Calculated properties

crystal & symmetry & case & method & result \\
\hline
IrCoGa$_{2}$ & Fm$\bar{3}$m, #225 & - & LDA & DOS near E$_{F}$ (about ±0.4 eV) 0.548 states/eV per atom; maximum atom-resolved spin moment 0.000 Bohr magnetons \\
VNiGa & I4mm, #107 & - & HSEsol & DOS near E$_{F}$ (about ±0.4 eV) 0.485 states/eV per atom \\
ZrTa$_{2}$Nb$_{3}$ & P4/mmm, #123 & neutral Zr vacancy defect, 24-atom cell & HLE17 & DOS near E$_{F}$ (about ±0.4 eV) 1.492 states/eV per atom \\
LaScAl$_{2}$ & Fm$\bar{3}$m, #225 & neutral Al vacancy defect, 64-atom cell & PBEsol & DOS near E$_{F}$ (about ±0.4 eV) 0.577 states/eV per atom \\
Sr$_{2}$Pt$_{3}$AgGe$_{4}$ & C222, #21 & - & WC & DOS near E$_{F}$ (about ±0.4 eV) 0.465 states/eV per atom \\
Sr3MnFeO7 & I4mm & - & PBEsol & DOS near E$_{F}$ (about ±0.4 eV) 0.227 states/eV per atom; maximum atom-resolved spin moment 2.721 Bohr magnetons \\
K$_{2}$IrBr$_{6}$ & Fm$\bar{3}$m, #225 & neutral Ir vacancy defect, 36-atom cell & HSE12s & DOS near E$_{F}$ (about ±0.4 eV) 0.916 states/eV per atom \\
SrMg$_{11}$Ni & P$\bar{1}$, #2 & - & vdW-DF2 & DOS near E$_{F}$ (about ±0.4 eV) 0.529 states/eV per atom \\